Calculated properties

- SrCa2Ga4 [Immm]: r²SCAN+D4 electronic DOS in a window of about ±0.2 eV centered on the Fermi energy 0.542 states/eV per atom
- TiPd₅Si₄ [P4/mmm]: HSE electronic DOS in a window of about ±0.2 eV centered on the Fermi energy 0.362 states/eV per atom, DOS spin polarization near EF -2.20 %, largest atomic spin magnetic moment 1.042 μB
- Ag₂ZnGeTe₄ [I4̄2m]: rev-vdW-DF2 electronic DOS in a window of about ±0.2 eV centered on the Fermi energy 0.217 states/eV per atom
- FePtNi [I4mm], ε_biax = +2.4% in the (110) plane: HSE (remark: doubtful: it relaxed to a cell whose proportions differ from the given one's by over 8%) electronic DOS in a window of about ±0.2 eV centered on the Fermi energy 0.274 states/eV per atom, DOS spin polarization near EF -29.34 %, largest atomic spin magnetic moment 3.552 μB, elastic strain energy 12.80 meV/atom, average in-plane normal stress (+ tensile, − compressive) 6.120 GPa
- NbIr [Cmcm]: mTASK electronic DOS in a window of about ±0.2 eV centered on the Fermi energy 0.601 states/eV per atom, mean Fermi velocity ⟨vF⟩ 4.527 10⁵ m/s
- Zr₃Zn [Pmmm]: r²SCAN electronic DOS in a window of about ±0.2 eV centered on the Fermi energy 1.045 states/eV per atom, Drude plasma energy ħω_p averaged over directions 4.078 eV, ρ0λ averaged over transport directions 11.64 10⁻¹⁶ Ω m²
- CrMn₂Si [Fm3̄m]: r²SCAN electronic DOS in a window of about ±0.2 eV centered on the Fermi energy 0.641 states/eV per atom, mean Fermi velocity ⟨vF⟩ 2.373 10⁵ m/s, Hill-averaged shear modulus GH 142.1 GPa, modulus of elasticity (Hill average) 366.3 GPa, elastic stiffness coefficient c11 462.7 GPa, elastic stiffness coefficient c12 202.8 GPa
- Nb₅Ga [P2/m], +1.5% [100] uniaxial strain: GGA-PBEsol (remark: doubtful: it relaxed to a cell whose proportions differ from the given one's by over 8%) electronic DOS in a window of about ±0.2 eV centered on the Fermi energy 0.849 states/eV per atom, elastic strain energy 1.570 meV/atom, uniaxial stress (+ tensile, − compressive) 2.104 GPa
- SrLaPd₂Sb₂ [P3̄m1]: DFT-LDA electronic DOS in a window of about ±0.2 eV centered on the Fermi energy 0.414 states/eV per atom
- Y₃B₂ [R3̄m], constrained to the Y₃C₂ lattice: rVV10 electronic DOS in a window of about ±0.2 eV centered on the Fermi energy 1.217 states/eV per atom
- Co₂PtNi [I4/mmm], ε_biax = -2% in the (100) plane: HSE electronic DOS in a window of about ±0.2 eV centered on the Fermi energy 0.456 states/eV per atom, DOS spin polarization near EF -56.61 %, largest atomic spin magnetic moment 2.300 μB, elastic strain energy 4.622 meV/atom, average in-plane normal stress (+ tensile, − compressive) -2.800 GPa
- SrAgIn₂ [R3m]: GGA-PBEsol electronic DOS in a window of about ±0.2 eV centered on the Fermi energy 0.396 states/eV per atom, mean Fermi velocity ⟨vF⟩ 7.186 10⁵ m/s, Hill-averaged shear modulus GH 19.41 GPa, modulus of elasticity (Hill average) 50.51 GPa, elastic stiffness coefficient c11 84.38 GPa, elastic stiffness coefficient c12 41.75 GPa